Formula, Space group, System, Functional, Result
AsTe, Fm-3m, "+1% uniaxial strain along [001], other dimensions held", MACE-MPA-0 (machine-learned potential), "energy relative to the unstrained cell 1.078 meV/atom; uniaxial stress, positive in tension 1.309 GPa"
Hf2Nb3Te4, #8, -, DFT (PBEsol), density of states within about 0.2 eV of the Fermi level 0.444 states/eV per atom
BaYMn4P4, #123, at p = 6 GPa, DFT (PBEsol), magnetic moment 0.53 μB per atom
SnSi7C2, Cm, +1.6% biaxial strain in the (001) plane, DFT (PBEsol), "density of states within about 0.2 eV of the Fermi level 0.059 states/eV per atom; energy relative to the unstrained cell 5.722 meV/atom; mean in-plane stress, positive in tension 3.380 GPa"
Sb2Ga3P4As, #160, -, rSCAN, density of states within about 0.2 eV of the Fermi level 0.310 states/eV per atom
Ca2GeAs2, #36, -, r2SCAN meta-GGA, formation energy -0.94 eV per atom
Mg3VNi4, #166, -2.4% uniaxial strain parallel to [11-20], r2SCAN meta-GGA, calculated band gap 0.00 eV
Th2ZrO6, P-3m1, -, DFT (PBEsol), density 9.112 g/cm³; mean distance to the nearest neighbour 2.274 Å; lattice constant a 3.856 Å; lattice constant c 9.216 Å; mean distance from the Th site to its 8 nearest neighbours 2.385 Å
BaRu2SnO6, #123, -, TASK, calculated band gap 0.00 eV
C10H10Br2N2, P-1, at 1 GPa, EV93, electron effective mass 2.21 electron masses
Ba2Zn2GeSn, #187, "uniaxially strained by +3% along [0001], zero transverse strain", TASK, calculated band gap 0.00 eV
HfTiMoPd, #99, -, r2SCAN meta-GGA, density of states within about 0.2 eV of the Fermi level 0.626 states/eV per atom; mean Fermi velocity 3.970 10⁵ m/s